First-principles data

cubic CsEuCl$_3$ by r2SCAN+rVV10 => B/G 1.98, v$_l$ 3.39 km s⁻¹, shear sound velocity 1.86 km s⁻¹, Debye sound velocity v$_D$ 2.08 km s⁻¹, Debye temperature 190 K, minimum lattice contribution to the thermal conductivity 0.37 W/m·K